{"compound": "Hf3NbCN2", "space_group": "I4mm", "system": "(100) face, 9.0 Å film", "method": "r²SCAN", "mean nearest-neighbour (NN) spacing [Å]": 2.182, "slab thickness d between the centres of the outermost atoms [Å]": 6.973, "minimum distance between any two atoms [Å]": 2.106}